First-principles data

With PBE+D3(BJ), we obtain for CuAlCl2Br2 (Cm) (+1% axial strain in the [010] direction) an electron effective mass m* of 0.40 m₀. With PBE+D3(BJ), we obtain for 1T-HfS2 (P-3m1) (+2% axial strain in the [1-100] direction) a reciprocal of the direction-averaged inverse hole effective mass of 0.673 m₀, an E(ε) − E(0) of 3.545 meV atom⁻¹ and a uniaxial stress (tension positive) of 2.705 GPa. With DFT-PBEsol, we obtain for Fe2PtNi5 (P4/mmm) (under uniaxial strain of +1% in the [001] direction, other dimensions fixed) a net magnetization of 1.2 μ_B/atom. Calculations on SrV2C2 (P4mm) (ferromagnetic order) with RPBE yield an average DOS within approximately ±0.4 eV of the Fermi level of 0.688 states/eV per atom, a spin polarisation near the Fermi level of -2.00 % and a largest atomic spin magnetic moment of 0.202 μ_B. Calculations on B4PN3 (P-43m) with PBE+D3(BJ) yield a Hill shear modulus of 272.2 GPa, an E_VRH of 617.2 GPa, an elastic modulus C11 of 578.7 GPa, an elastic modulus C12 of 132.1 GPa and an elastic modulus C44 of 310.6 GPa. With DFT-PBE, we obtain for Ba4PbTi5O15 (P4/mmm) (+0.75% biaxial strain parallel to (001)) a volume per atom of 13 A^3/atom. Calculations on HfCo6Ge3Si3 (P-6m2) with DFT (LDA) yield an average DOS within approximately ±0.4 eV of the Fermi level of 0.667 states/eV per atom. Calculations on Pd (Fm-3m) with DFT-PBE yield a bulk modulus B of 169 GPa. Experimentally, it has a bulk modulus of 193.06 GPa (cubic, 298 K).